DFT results

1. ordered Mg₀.₂₅Zn₀.₇₅Se (P4̄3m), selenium-site silicon (SiSe), an ordered alloy: DFT (r2SCAN) (remark: the spin is unsure) Si site-projected magnetic moment inside the PAW augmentation sphere, defect charge -1 0.21 μB